| Compound | Case | Theory | Remark | Result |
|---|---|---|---|---|
| α-cristobalite SiO2(101) with 4.9 single silanols per nm² | band of the Si-O stretch of OH bonded to Si (mixed with the motion of the slab's own bonds; bend of OH bonded to Si; one mode per cell) at the reacting site before the step O-HfCl3* + NH3 → O-HfCl2(NH2)* + HCl (earlier: HfCl4 binds at O-H and loses Cl as HCl), 1.6 nm² cell | GGA-PBEsol | such values missed their lab check in r2SCAN+rVV10 | harmonic wavenumber 953 cm-1 |
| the gas-phase dissociative ionization e⁻ + AlCl2(NSi2H6) → AlCl2⁺ + NSi2H6 + 2 e⁻ | - | B2GP-PLYP-D3(BJ)//ωB97X-D3(BJ) | not checked against measurements | 0 K thermochemical threshold energy 12.68 eV |